Calculations on RbMg$_{4}$Sb$_{3}$ in P4/mmm, tetragonal with PBEsol yield a computed minimum direct band gap of 0.986 eV.